DFT results

According to HSEsol, ordered InP0.5As0.5 (No. 160) has a computed electronic band gap of 0.5 eV. At the HSE06@PBE level, CdHgZn2S4 (No. 156) ((0001) biaxial strain, ε∥ = +2%, ε⊥ = 0) shows a computed electronic band gap of 1.6 eV.